Calculations on rock-salt TaC (Fm-3m) with vdW-DF2 yield a mean density of states in a window of roughly ±0.4 eV centred on EF of 0.319 states/eV per atom.
With GGA-PBEsol, we obtain for a neutral Al-on-Co antisite (AlCo) (site 4 of 4) in TiNbCo8Al2 (P3m1) (36-atom cell) a mean density of states in a window of roughly ±0.4 eV centred on EF of 1.193 states/eV per atom, a spin polarization ratio near the Fermi energy of -13.62 %, a net μ_spin per cell of 9.951 Bohr magnetons and a largest atomic spin magnetic moment of 0.945 Bohr magnetons.
Calculations on Hf substituting for Zr in Zr3Zn3N (Fd-3m) (1 in 12) with WC yield a mean density of states in a window of roughly ±0.4 eV centred on EF of 0.651 states/eV per atom.
Calculations on a neutral missing Gd atom (VGd) (20-fold site) in GdCo4B (P6/mmm) (36-atom cell) with BEEF-vdW yield a mean density of states in a window of roughly ±0.4 eV centred on EF of 1.088 states/eV per atom, a spin polarization ratio near the Fermi energy of -51.42 %, a net μ_spin per cell of 57.28 Bohr magnetons and a largest atomic spin magnetic moment of 6.669 Bohr magnetons.
With SOGGA, we obtain for a neutral N interstitial in BaRh6Ge4 (P-6m2) (33-atom cell) a mean density of states in a window of roughly ±0.4 eV centred on EF of 0.425 states/eV per atom.
With r²SCAN, we obtain for Cu substituting for Ag (CuAg) in Sr2Ir3AgSn4 (P-4m2) (1 in 4) a mean density of states in a window of roughly ±0.4 eV centred on EF of 0.573 states/eV per atom.
Calculations on Ca substituting for Li (CaLi) in LiWF6 (Fm-3m) (1 in 4) with r²SCAN (remark: doubtful: the average over energy may be far from the value at the Fermi level itself, and can even change the other way) yield a mean density of states in a window of roughly ±0.4 eV centred on EF of 0.928 states/eV per atom.
With r²SCAN, we obtain for a neutral Cr-on-Ga antisite (CrGa) in NbCr4Ga (F-43m) (24-atom cell) a mean density of states in a window of roughly ±0.4 eV centred on EF of 0.696 states/eV per atom, a spin polarization ratio near the Fermi energy of 14.28 %, a net μ_spin per cell of 2.231 Bohr magnetons and a largest atomic spin magnetic moment of 2.733 Bohr magnetons.
With HSEsol, we obtain for Nb substituting for Zr (next to 3 Si and 4 Zn) in Zr2ZnSi (C2) (1 in 14) a mean density of states in a window of roughly ±0.4 eV centred on EF of 0.458 states/eV per atom.
With HSE, we obtain for Ag substituting for Ti (AgTi) in TiCr2 (Fd-3m) (12.5% Ag) a mean density of states in a window of roughly ±0.4 eV centred on EF of 0.554 states/eV per atom.
With HSE, we obtain for La12AgAl3 (P4/mmm) a mean density of states in a window of roughly ±0.4 eV centred on EF of 1.000 states/eV per atom.
With r2SCAN+D3(BJ), we obtain for ZrSn3Se8 (P2/m) (remark: doubtful) a mean density of states in a window of roughly ±0.4 eV centred on EF of 0.127 states/eV per atom.